Simulation summary

Task: estimate the DFT-r2SCAN result for LaPd4Ga8 [No. 139].
Answer: reflectance at 450 nm 55 %, reflectance at 550 nm 62 %, reflectance at 633 nm 62 % and reflectance at 650 nm 62 %

Task: estimate the DFT-r2SCAN result for Ag2InAl [P4/mmm].
Answer: reflectance at 450 nm 69 %, reflectance at 550 nm 78 %, reflectance at 633 nm 79 % and reflectance at 650 nm 80 %

Task: estimate the DFT-r2SCAN result for NiCuZnAl [No. 99].
Answer: reflectance at 450 nm 46 %, reflectance at 550 nm 39 %, reflectance at 633 nm 58 % and reflectance at 650 nm 61 %

Q: What does r2SCAN+rVV10 give for Y5AgTe4 [No. 87]?
A: The reflectance at 450 nm is 26 %, the reflectance at 550 nm is 31 %, the reflectance at 633 nm is 41 % and the reflectance at 650 nm is 41 %.